DFT results

bare Mo(110) surface, full inhibitor layer of 1-hexyne (bound by BuCCH → C6H9* + ½ H2), 1.54 nm² slab cell, inhibitor loading 5.9 molecules/nm² / r²SCAN+rVV10 / mean length of the C-Mo bonds to the surface: 2.21 Å / mean Bader charge of a molecule's largest adsorbed fragment: -1.22 e / change in the cell's dipole moment from the uninhibited surface (positive if its positive end points outward): 1.05 e Å